* amorphous oxide of In and Zn in the atomic ratio 2:1, O atom (bonded to 2 In and 1 Zn; 3.16 Å from the defect) at an O vacancy holding one H (charge +1; as H on metal; the missing O was bonded to 2 In and 2 Zn; nearest metals Zn at 1.8 Å, Zn at 2.0 Å, In at 2.1 Å, In at 3.0 Å and In at 3.7 Å): r²SCAN (remark: such values missed their lab check; a learned potential made the glass; includes a lasting rearrangement of the glass) C_Q(¹⁷O) 4.51 MHz, electric-field-gradient (EFG) asymmetry η 0.17
* amorphous oxide of In and Ga in the atomic ratio 1:5, O atom (bonded to 1 In and 2 Ga at 1.81 to 2.30 Å), defect-free, quenched sample 3: r2SCAN with semicore states (remark: such values missed their lab check; a learned potential made the glass) C_Q(¹⁷O) 5.67 MHz
* amorphous oxide of Ga and Zn in the atomic ratio 2:1, O atom (bonded to 1 Ga and 2 Zn at 1.82 to 1.95 Å), defect-free, quenched sample 8: LAK on r2SCAN geometries (remark: such values missed their lab check; a learned potential made the glass) C_Q(¹⁷O) 4.49 MHz
* amorphous oxide with a metal composition of In:Ga:Zn = 3:1:1, O atom (bonded to 3 In and 1 Zn at 1.97 to 2.34 Å), defect-free, quenched sample 6: LAK on r2SCAN geometries (remark: such values missed their lab check; a learned potential made the glass) C_Q(¹⁷O) -1.22 MHz
* amorphous In-Ga-Zn oxide (In:Ga:Zn = 1:3:6), O atom (bonded to 1 In, 2 Ga and 1 Zn; 3.97 Å from the defect) at interstitial H (charge +1; as a hydroxyl; nearest metals Zn at 2.3 Å, Zn at 2.4 Å, Zn at 2.8 Å, Zn at 2.9 Å and In at 2.9 Å): HSE06 on r2SCAN geometries (remark: such values missed their lab check; a learned potential made the glass; the sign means little, as η is near 1) C_Q(¹⁷O) 4.29 MHz
* amorphous oxide of In and Ga in the atomic ratio 1:2, O atom (bonded to 3 In at 2.02 to 2.12 Å), defect-free, quenched sample 3: LAK on r2SCAN geometries (remark: such values missed their lab check; a learned potential made the glass) C_Q(¹⁷O) 5.33 MHz
* amorphous oxide of In and Ga in the atomic ratio 2:1, O atom (bonded to 4 In; 3.46 Å from the defect) at an O vacancy with one H 4.1 Å away (charge -1; as H on metal; the missing O was bonded to 1 In and 2 Ga; the metals nearest to the vacant site are In at 1.6 Å, In at 1.6 Å, In at 2.9 Å, In at 3.2 Å and Ga at 3.5 Å): LAK on r2SCAN geometries (remark: such values missed their lab check; a learned potential made the glass; metals trap two of the electrons, and in HSE06 such forms are almost never as stable as charge +1; the sign means little, as η is near 1) C_Q(¹⁷O) -2.40 MHz
* amorphous Ga-Zn oxide (Ga:Zn = 1:5), O atom (bonded to 1 Ga and 3 Zn; 2.90 Å from the defect) at an O vacancy (charge +2; the missing O was bonded to 2 Ga and 1 Zn; nearest metals Ga at 1.9 Å, Zn at 2.2 Å, Zn at 3.3 Å, Zn at 3.5 Å and Zn at 3.5 Å): r²SCAN (remark: such values missed their lab check; a learned potential made the glass; includes a lasting rearrangement of the glass) C_Q(¹⁷O) 4.12 MHz, electric-field-gradient (EFG) asymmetry η 0.72
* amorphous oxide of In and Ga in the atomic ratio 1:1, O atom (bonded to 3 In and 1 Ga; 3.59 Å from the defect) at an O vacancy (charge 0; the missing O was bonded to 2 In and 2 Ga; nearest metals In at 2.0 Å, Ga at 2.0 Å, Ga at 2.4 Å, In at 2.9 Å and In at 3.4 Å): r²SCAN (remark: such values missed their lab check; a learned potential made the glass) C_Q(¹⁷O) -2.38 MHz, electric-field-gradient (EFG) asymmetry η 0.58
* amorphous In-Ga oxide (In:Ga = 3:1), O atom (bonded to 4 In; 2.60 Å from the defect) at an O vacancy (charge 0; the missing O was bonded to 4 In; nearest metals In at 1.8 Å, In at 2.0 Å, In at 2.4 Å, In at 2.6 Å and In at 3.3 Å): r²SCAN (remark: such values missed their lab check; a learned potential made the glass; it may ionize in a larger cell) C_Q(¹⁷O) -2.29 MHz, electric-field-gradient (EFG) asymmetry η 0.29
* amorphous oxide with a metal composition of In:Ga:Zn = 2:1:2, O atom (bonded to 2 In and 2 Ga; 2.90 Å from the defect) at an O vacancy holding two H (charge +2; as one H on metal and a hydroxyl; the missing O was bonded to 2 In and 1 Zn; nearest metals In at 1.8 Å, Zn at 2.5 Å, Zn at 2.7 Å, In at 2.8 Å and Zn at 3.2 Å): HSE06 on r2SCAN geometries (remark: such values missed their lab check; a learned potential made the glass; the structure isn't a minimum in HSE06; includes a lasting rearrangement of the glass) C_Q(¹⁷O) 2.61 MHz
* amorphous oxide with a metal composition of In:Ga:Zn = 1:4:1, O atom (bonded to 2 Ga and 1 Zn; 3.07 Å from the defect) at an O vacancy holding two H (charge +2; as one H on metal and a hydroxyl; the missing O was bonded to 3 Ga and 1 Zn; nearest metals Ga at 1.8 Å, Ga at 2.0 Å, Ga at 2.4 Å, Zn at 2.7 Å and Ga at 3.5 Å): LAK on r2SCAN geometries (remark: such values missed their lab check; a learned potential made the glass) C_Q(¹⁷O) 5.48 MHz